Computed values

1. MnSe4Zn3 (P-43m): DFT-PBEsol me* 0.13 m_e
2. B3GaN4 (P3m1): DFT (r2SCAN) (remark: doubtful) me* 1.27 m_e